Computed values

At the r2SCAN level, Sc6CuZn5 (space group Cmmm) shows an ε′(633 nm) of 1.6 and an ε″(633 nm) of 15. According to r2SCAN, Sc2NiCu (space group P4/mmm) has an ε′(633 nm) of -0.64 and an ε″(633 nm) of 6.0.